{"formula": "FeRu2Ir9", "sg": "P4/mmm", "xc": "r²SCAN", "ρλ along the worst axis [×10⁻¹⁶ Ω m²]": 12.7}
{"formula": "Zr6AuGa", "sg": "Pm-3", "xc": "r²SCAN", "ε′(633 nm)": -19, "ε″(633 nm)": 28}
{"formula": "Cu2Mn2O7", "sg": "C2/c", "xc": "r²SCAN+U", "distance to the convex hull [meV per atom]": 231, "crystallographic density D_x [g/cc]": 4.25}
{"formula": "Zr2Ti", "sg": "Cmcm", "xc": "r²SCAN", "ρλ along the worst axis [×10⁻¹⁶ Ω m²]": 30.1}